Computed values

Calculations on a two-dimensional (2D) nanosheet of Sn2ZrS6 (space group P-31m, no. 162) (N = 2 layers) with mTASK (remark: doubtful) yield a directionally averaged hole effective mass (harmonic mean) of 0.695 m_e.
Calculations on full-Heusler SnPd2Hf(110) surface (film thickness 9.2 Å) with optB88-vdW (remark: doubtful: it includes the strain energy of another functional's geometry) yield a surface energy γ of 1.32 J m⁻².
With PET-OMAD-S (machine-learned potential), we obtain for Ag4BaSb2 (space group P42/mnm, no. 136) a formation energy per atom of -0.31 eV atom⁻¹.
With DFT-LDA, we obtain for the neutral Ge vacancy (next to 3 C and 1 Si) in GeSi3C (space group Cm, no. 8) (40 atoms per supercell) a mean density of states in a window of roughly ±0.4 eV centred on EF of 0.177 states/eV per atom.